First-principles data

r2SCAN ΔSCF on r2SCAN+rVV10 geometries run on bare wurtzite ZnO(10-10), surface Zn atom (bonded to 3 O, and to N of the adsorbate; 0.1 Å above the adsorbate-free surface's top heavy atom; one of 2 alike) beside the adsorbed product of the step SiH(NMe2)3 → SiH(NMe2)2* + NMe2*, coverage 0.75 per nm² (remark: its lab check passed, but had no case like this; its calibration, in a metal, may not carry over; the product may have lower forms) finished: Zn 2p3/2 core ionization energy (relative to the vacuum level of the surface with no adsorbate, calibrated using one experimental peak) = 1025.94 eV